{"compound": "H_i in a-In-Ga-Zn-O (In:Ga:Zn = 1:1:2)", "system": "162-atom cell, configuration 6, Fermi energy at the conduction band edge, ½H2 reference", "method": "r²SCAN", "remark": "a learned potential made the glass; the activation energy is too high, to judge by measurements", "sum of the lowest formation energy and the long-range migration barrier, charge +1 [eV]": 0.04}
{"compound": "interstitial H in amorphous In-Ga-Mg oxide (In:Ga:Mg = 1:1:1)", "system": "154-atom sample no. 6, Fermi level at the conduction band minimum, against ½H2", "method": "HSE", "remark": "a learned potential made the glass; the activation energy is too high, to judge by measurements on In-Ga-Zn oxides", "sum of the lowest formation energy and the long-range migration barrier, charge +1 [eV]": 0.67}
{"compound": "H_i in a-In-Ti-O (In:Ti = 5:1)", "system": "155-atom cell, configuration 6, Fermi energy at the conduction band edge, ½H2 reference", "method": "HSE06 (relaxed in HSE06)", "remark": "a learned potential made the glass; the activation energy is too high, to judge by measurements on In-Ga-Zn oxides", "sum of the lowest formation energy and the long-range migration barrier, charge +1 [eV]": 0.25}
{"compound": "H_i in a-In-W-O (In:W = 5:1)", "system": "165-atom cell, configuration 6, Fermi energy at the conduction band edge, ½H2 reference", "method": "HISS", "remark": "a learned potential made the glass; the activation energy is too high, to judge by measurements on In-Ga-Zn oxides", "sum of the lowest formation energy and the long-range migration barrier, charge +1 [eV]": 0.95}